compound	space group	system	method	remark	highest-frequency Γ mode without LO–TO splitting [cm-1]
half-Heusler PtMgSb	-	-	PET-OMat-S (machine-learned potential)	without LO-TO splitting	226
CaZrBi2	R-3m	-1.2% uniaxial strain along [1-100]	r2SCAN	without LO-TO splitting	181
Ag4Mg2Ba	I4/mmm	-	PET-OMAD-S (machine-learned potential)	without LO-TO splitting	325
SnAg2CuTe4	I-42m	-	MACE-MPA-0 (machine-learned potential)	without LO-TO splitting	157
Cd2AgSc	Fm-3m	-	HSE06	without LO-TO splitting	208
IrCoRu2Mo2Si6	Fmm2	under +3.6% shear between [010] and [001]	r2SCAN	without LO-TO splitting	383
Zr2N2Te	P63/mmc	-	HSE06	without LO-TO splitting	630
Nb2YLaO8	I-4	-	PBEsol	without LO-TO splitting	790